Calculated properties

| compound | symmetry | theory | result | expt. |
|---|---|---|---|---|
| orthorhombic SnGa2GeP4 | Fmm2 | PBEsol | formation energy -0.1 eV/atom | - |
| orthorhombic Ag5Al4 | Immm | PBEsol | unit-cell parameter a 3.846 Å; unit-cell edge length b 8.673 Å; cell parameter along the c axis 8.703 Å; mass per unit volume 7.406 g/cm3; average nearest-neighbor distance 2.779 Å | - |
| cubic BaSrScFeO6 | F-43m | MACE-MPA-0 (machine-learned potential) | bulk modulus K 117 GPa | - |
| monoclinic Sc6Fe3Zn3BC2 | C2/m | r2SCAN | DOS near E_F (about ±0.4 eV) 0.423 states/eV per atom | - |
| cubic Ni2GeSe4 | Fd-3m | LDA | mean atomic volume 19 Å^3/atom | - |
| tetragonal SiO2 (silicon dioxide) | I4/m | mBJ | calculated E_gap 8.2 eV | SiO2 (amorphous, fused silica): band gap 9.0 eV (298 K) |
| hexagonal Nb3Se4 | P63/m | optB88-vdW | calculated E_gap 0.0 eV | band gap 0 eV (Nb3Te4 type, a metal, no gap) |
| triclinic C3H5N9 | P-1 | evGW0@r2SCAN | calculated E_g^dir 6.977 eV | - |